Task: estimate the r2SCAN with HSE06 band edges result for interstitial Si in zinc-blende CdS (space group F-43m) (remark: a lower state may be missing; the guest may have taken a host atom's site).
Answer: trap level E<sub>t</sub> − E<sub>v</sub> (2+/0) 1.81 eV and trap depth E<sub>c</sub> − E<sub>t</sub> (2+/0) 0.29 eV

Task: estimate the DD-RSH-CAM + a hydrogenic model with r2SCAN's band mass result for interstitial Si in WO3 (space group P21/c) (remark: a lower state may be missing; this method missed its lab check).
Answer: trap level E<sub>t</sub> − E<sub>v</sub> (4+/3+) 3.69 eV, trap depth E<sub>c</sub> − E<sub>t</sub> (4+/3+) 0.20 eV, trap level E<sub>t</sub> − E<sub>v</sub> (3+/2+) 3.78 eV, trap depth E<sub>c</sub> − E<sub>t</sub> (3+/2+) 0.11 eV, trap level E<sub>t</sub> − E<sub>v</sub> (2+/+) 3.84 eV and trap depth E<sub>c</sub> − E<sub>t</sub> (2+/+) 0.05 eV

Q: What does DFT-r2SCAN give for an additional Zn atom in phosphosilicate glass (PSG) containing one P atom for every eight Si atoms (ensemble mean over amorphous models, lowest-energy site in each) (remark: not checked against measurements; the glass is a bond-switching model)?
A: The trap level E<sub>t</sub> − E<sub>v</sub> (2+/+) is 2.47 eV and the trap level E<sub>t</sub> − E<sub>v</sub> (+/0) is 2.50 eV.

Task: estimate the r2SCAN with HSE06 band edges result for interstitial Ag in β-Si3N4 (space group P63/m) (remark: a lower state may be missing; less sure for a partly filled d or f shell; a charge may not be stable; the host's gap may be too narrow).
Answer: trap level E<sub>t</sub> − E<sub>v</sub> (+/0) 4.46 eV, trap depth E<sub>c</sub> − E<sub>t</sub> (+/0) 1.30 eV, trap level E<sub>t</sub> − E<sub>v</sub> (0/-) 4.66 eV and trap depth E<sub>c</sub> − E<sub>t</sub> (0/-) 1.11 eV

Task: estimate the r2SCAN with HSE06 band edges result for Mo on the Al site (Mo<sub>Al</sub>) in Al<sub>2</sub>MgO<sub>4</sub> spinel (space group Fd-3m) (remark: less sure for a partly filled d or f shell; the host's gap may be too narrow).
Answer: trap level E<sub>t</sub> − E<sub>v</sub> (2+/+) 2.23 eV, trap depth E<sub>c</sub> − E<sub>t</sub> (2+/+) 4.95 eV, trap level E<sub>t</sub> − E<sub>v</sub> (+/0) 3.38 eV, trap depth E<sub>c</sub> − E<sub>t</sub> (+/0) 3.81 eV, trap level E<sub>t</sub> − E<sub>v</sub> (0/-) 6.56 eV and trap depth E<sub>c</sub> − E<sub>t</sub> (0/-) 0.62 eV

Task: estimate the r2SCAN with HSE06 band edges result for Cu on the Si site (Cu<sub>Si</sub>) in sinoite (N<sub>2</sub>OSi<sub>2</sub>) (remark: less sure for a partly filled d or f shell; an unsure finite-size correction; the host's gap may be too narrow; this method missed its lab check).
Answer: trap level E<sub>t</sub> − E<sub>v</sub> (2-/3-) 5.53 eV and trap depth E<sub>c</sub> − E<sub>t</sub> (2-/3-) 1.08 eV

Task: estimate the DD-RSH-CAM result for N on the O site (N<sub>O</sub>) in HfO<sub>4</sub>Zr (space group P2<sub>1</sub>) (ordered alloy structure, 2a position with a local environment of 2 Zr, 1 Hf and 1 O, site–neighbour distances averaging 2.21 Å) (remark: an unsure finite-size correction; the carriers may be the host's own; a charge may not be stable; this method missed its lab check).
Answer: trap level E<sub>t</sub> − E<sub>v</sub> (5+/4+) 0.76 eV and trap depth E<sub>c</sub> − E<sub>t</sub> (5+/4+) 5.98 eV

Q: What does r2SCAN with HSE06 band edges give for La on the Y site (La<sub>Y</sub>) in trigonal FOY (remark: the carriers may be the host's own; less sure for a partly filled d or f shell; a charge may not be stable; the host's gap may be too narrow)?
A: The trap level E<sub>t</sub> − E<sub>v</sub> (0/-) is 6.08 eV and the trap depth E<sub>c</sub> − E<sub>t</sub> (0/-) is 0.56 eV.

Q: What does rev-vdW-DF2 give for N on Se's site in free-standing monolayer WSSe (Janus 2H) (remark: such values missed their lab check)?
A: The trap level E<sub>t</sub> − E<sub>v</sub> (+/0) is -0.19 eV, the trap depth E<sub>c</sub> − E<sub>t</sub> (+/0) is 1.94 eV, the (+1/0) transition level referenced to vacuum is -5.83 eV, the trap level E<sub>t</sub> − E<sub>v</sub> (0/-) is 0.74 eV, the trap depth E<sub>c</sub> − E<sub>t</sub> (0/-) is 1.01 eV and the (0/-1) transition level referenced to vacuum is -4.90 eV.

Task: estimate the DFT-HSE06 result for C substitutional at the Se site of freestanding single-layer 1T-SnSe<sub>2</sub> (remark: depends on the cell's size; the same atoms are lower as another defect; such values missed their lab check).
Answer: trap level E<sub>t</sub> − E<sub>v</sub> (0/-) 1.57 eV, trap depth E<sub>c</sub> − E<sub>t</sub> (0/-) -0.05 eV and (0/-1) transition level referenced to vacuum -5.01 eV

Q: What does r2SCAN+rVV10 give for an adatom of Na on free-standing monolayer 2H-WSe2 (remark: depends on the cell's size; a carrier spreads over the cell; such values missed their lab check)?
A: The trap level E<sub>t</sub> − E<sub>v</sub> (+/0) is 1.32 eV, the trap depth E<sub>c</sub> − E<sub>t</sub> (+/0) is 0.38 eV, the (+1/0) transition level referenced to vacuum is -4.02 eV, the trap level E<sub>t</sub> − E<sub>v</sub> (0/-) is 2.09 eV, the trap depth E<sub>c</sub> − E<sub>t</sub> (0/-) is -0.39 eV and the (0/-1) transition level referenced to vacuum is -3.25 eV.

Q: What does r2SCAN+rVV10 give for Br substitutional at the Se site of freestanding single-layer 1T-HfSe<sub>2</sub> (remark: a shallow level, mostly set by the cell's size; depends on the cell's size; such values missed their lab check)?
A: The trap level E<sub>t</sub> − E<sub>v</sub> (+/0) is 0.76 eV, the trap depth E<sub>c</sub> − E<sub>t</sub> (+/0) is 0.20 eV and the (+1/0) transition level referenced to vacuum is -5.14 eV.